Simulation summary

## YLuO3 (P3m1, No. 156)
AM05 results
lowest optical phonon at the zone centre (negative if imaginary): 119.5 cm⁻¹

## ordered InSb0.75P0.25 (P-43m, No. 215)
PBEsol results
lowest optical phonon at the zone centre (negative if imaginary): 42.76 cm⁻¹

## NaSbF6 (Fm-3m)
PBEsol results
lowest optical phonon at the zone centre (negative if imaginary): -26.38 cm⁻¹
mean electronic relative permittivity: 1.744
long-wavelength refractive index (mean over directions): 1.321
birefringence (extraordinary less ordinary index): 0.000

## Ti (titanium) (P6/mmm, No. 191), at 4 GPa
PET-OMAD-S (machine-learned potential) results
lowest optical phonon at the zone centre (negative if imaginary): 127.8 cm⁻¹

## silicon-XII
spline MEAM (force field) results
remark: doubtful: this method may have relaxed the cell to another structure than the given one
lowest optical phonon at the zone centre (negative if imaginary): 238.4 cm⁻¹

## ScTiPt2 (Amm2, No. 38)
MACE-MPA-0 (machine-learned potential) results
lowest optical phonon at the zone centre (negative if imaginary): 73.53 cm⁻¹

## KLaHf2O6 (I-42m, No. 121), uniaxial [001] strain of +3%
MACE-MPA-0+D3(BJ) (machine-learned potential) results
lowest optical phonon at the zone centre (negative if imaginary): -75.99 cm⁻¹

## NaN3 (C2/m), at 4.5 GPa
PBEsol results
lowest optical phonon at the zone centre (negative if imaginary): 174.0 cm⁻¹
mean electronic relative permittivity: 2.637
long-wavelength refractive index (mean over directions): 1.624
expt.: NaN3 (R-3m) at ambient pressure: electronic permittivity 2.2, refractive index 1.52 (along c)

## NaBaCeAsO6 (F-43m), -1.5% biaxial strain in the (001) plane
PBEsol results
lowest optical phonon at the zone centre (negative if imaginary): -70.84 cm⁻¹
mean electronic relative permittivity: 5.009
long-wavelength refractive index (mean over directions): 2.238

## Hf2SnSiO8 (I-4m2)
MACE-MPA-0 (machine-learned potential) results
lowest optical phonon at the zone centre (negative if imaginary): 57.13 cm⁻¹

## Na2O (sodium oxide) (Pn-3m, No. 224), constrained to the Ag2O lattice
LDA+U results
lowest optical phonon at the zone centre (negative if imaginary): -155.8 cm⁻¹

## Sn3CO8 (Cmmm, No. 65)
SevenNet-l3i5 (machine-learned potential) results
lowest optical phonon at the zone centre (negative if imaginary): -504.8 cm⁻¹